First-principles data

a single S adatom on Ru(10-10) by transition-state theory on RPBE with PBEsol's prefactor (remark: the same calculation in r2SCAN+rVV10 missed its lab check on barriers; the slab's magnetism may be an artefact) → adatom hop rate per path along the second-easiest diffusion direction at 25 °C 1100 s⁻¹, adatom hop rate per path along the second-easiest diffusion direction at 100 °C 94000 s⁻¹, adatom hop rate per path along the second-easiest diffusion direction at 250 °C 1.5e+07 s⁻¹, adatom hop rate per path along the second-easiest diffusion direction at 400 °C 2.4e+08 s⁻¹
B adatom on Cu(110) by transition-state theory on r2SCAN+rVV10 (remark: this method missed its lab check on barriers; the adatom is metastable, as it's lower once it enters or rearranges the surface) → adatom hop rate per path along the second-easiest diffusion direction at 25 °C 5.7e-15 s⁻¹, adatom hop rate per path along the second-easiest diffusion direction at 100 °C 1.7e-09 s⁻¹, adatom hop rate per path along the second-easiest diffusion direction at 250 °C 0.0029 s⁻¹, adatom hop rate per path along the second-easiest diffusion direction at 400 °C 8.4 s⁻¹